Calculated properties

According to HSE06, H interstitial defect in the vicinity of the monoclinic HfO2(001)/a-SiO2 interface (0.6 Å into the monoclinic HfO2 from interface 2, bonded to 1 O at charge +2, bonded to 1 Hf + 1 Si at charge -1) (remark: one site in one model; a metastable level; a lower state of another sort isn't counted; the H stays a proton, with its electrons on the stack's own atoms; its depth differs with its charge; this method missed its lab check; includes rebonding) has a VBM-referenced vertical level of monoclinic HfO2, charge 0 to -1 of 5.76 eV, a lattice relaxation energy following the vertical 0 → -1 transition of 2.51 eV, a VBM-referenced vertical level of monoclinic HfO2, charge -1 to 0 of 0.36 eV, a lattice relaxation energy following the vertical -1 → 0 transition of 2.89 eV and a mass-weighted atomic displacement on charge capture or emission, ΔQ (0/-1) of 8.2 amu^½ Å.